Calculated properties

a trimolybdenum silicide/indium phosphide (100) Schottky contact was studied in r2SCAN with HSE06 band edges (remark: this method failed a lab check: a barrier's change between two contacts on one III–V crystal; this method failed a lab check: a barrier's change between two nitrides or other such compounds on Si or Ge), where its electron barrier equals 0.278 eV and its hole barrier equals 1.06 eV.